Simulation summary

We ran r²SCAN on BiInTa2O8 in P-1 (at 300 K) and found that its κ_lat (a axis) is 2.3 W m⁻¹ K⁻¹, its b-axis lattice thermal conductivity is 2.2 W m⁻¹ K⁻¹ and its κL,c is 2.1 W m⁻¹ K⁻¹.
We ran r2SCAN+U on Nd2NiMnO6 double perovskite (at 600 K) and found that its κ_lat (a axis) is 3.3 W m⁻¹ K⁻¹, its b-axis lattice thermal conductivity is 2.7 W m⁻¹ K⁻¹ and its κL,c is 3.3 W m⁻¹ K⁻¹.
When Zr4O5N2 in I4cm (at 300 K) is calculated with r²SCAN, the κ_lat (a axis) is 6.6 W m⁻¹ K⁻¹, the b-axis lattice thermal conductivity is 6.6 W m⁻¹ K⁻¹ and the κL,c is 7.1 W m⁻¹ K⁻¹.
We ran r²SCAN on Cu3PS4 in Pmn21 (at 300 K) and found that its κ_lat (a axis) is 4.4 W m⁻¹ K⁻¹, its b-axis lattice thermal conductivity is 4.1 W m⁻¹ K⁻¹ and its κL,c is 5.7 W m⁻¹ K⁻¹.
We ran r²SCAN on GaRhF6 in R-3 (at 300 K) and found that its κ_lat (a axis) is 15 W m⁻¹ K⁻¹, its b-axis lattice thermal conductivity is 15 W m⁻¹ K⁻¹ and its κL,c is 22 W m⁻¹ K⁻¹.
When MgSnAsP in I212121 (at 600 K) is calculated with r2SCAN+rVV10, the κ_lat is 5.7 W m⁻¹ K⁻¹, the isotopically pure lattice thermal conductivity is 5.8 W m⁻¹ K⁻¹, the lattice thermal conductivity κL for 100 nm grains is 3.0 W m⁻¹ K⁻¹, the phononic thermal diffusivity is 3.7 mm²/s, the volumetric heat capacity at constant volume is 1.55 MJ/(m³ K) and the heat-capacity-weighted anharmonic linewidth (% of frequency) is 2.0.
When CsHoCdTe3 in Cmcm (at 300 K) is calculated with r2SCAN+rVV10, the κ_lat is 1.1 W m⁻¹ K⁻¹, the isotopically pure lattice thermal conductivity is 1.1 W m⁻¹ K⁻¹, the lattice thermal conductivity κL for 100 nm grains is 0.87 W m⁻¹ K⁻¹, the phononic thermal diffusivity is 0.98 mm²/s, the volumetric heat capacity at constant volume is 1.11 MJ/(m³ K) and the heat-capacity-weighted anharmonic linewidth (% of frequency) is 2.1.
When Ba2HOAt in C2/m (at 300 K) is calculated with r2SCAN+rVV10, the κ_lat (a axis) is 1.0 W m⁻¹ K⁻¹, the b-axis lattice thermal conductivity is 2.2 W m⁻¹ K⁻¹ and the κL,c is 0.96 W m⁻¹ K⁻¹.
When Li3Ga(BO3)2 in P-1 (at 300 K) is calculated with r²SCAN, the κ_lat is 5.2 W m⁻¹ K⁻¹, the isotopically pure lattice thermal conductivity is 5.2 W m⁻¹ K⁻¹, the lattice thermal conductivity κL for 100 nm grains is 3.6 W m⁻¹ K⁻¹, the phononic thermal diffusivity is 1.9 mm²/s, the volumetric heat capacity at constant volume is 2.68 MJ/(m³ K) and the heat-capacity-weighted anharmonic linewidth (% of frequency) is 2.5.
We ran r2SCAN+U on Y2NiTiO6 in P21/c (at 600 K) and found that its κ_lat is 2.9 W m⁻¹ K⁻¹, its isotopically pure lattice thermal conductivity is 2.9 W m⁻¹ K⁻¹, its lattice thermal conductivity κL for 100 nm grains is 2.4 W m⁻¹ K⁻¹, its phononic thermal diffusivity is 0.83 mm²/s, its volumetric heat capacity at constant volume is 3.44 MJ/(m³ K) and its heat-capacity-weighted anharmonic linewidth (% of frequency) is 5.2.
When Ho2ZnS4 in Pnma (at 600 K) is calculated with r²SCAN, the κ_lat is 2.0 W m⁻¹ K⁻¹, the isotopically pure lattice thermal conductivity is 2.0 W m⁻¹ K⁻¹, the lattice thermal conductivity κL for 100 nm grains is 1.3 W m⁻¹ K⁻¹, the phononic thermal diffusivity is 1.2 mm²/s, the volumetric heat capacity at constant volume is 1.72 MJ/(m³ K) and the heat-capacity-weighted anharmonic linewidth (% of frequency) is 4.6.
We ran r2SCAN+rVV10 on 2H-LaBr2 (at 300 K) and found that its κ_lat (a axis) is 6.6 W m⁻¹ K⁻¹, its b-axis lattice thermal conductivity is 6.6 W m⁻¹ K⁻¹ and its κL,c is 0.93 W m⁻¹ K⁻¹.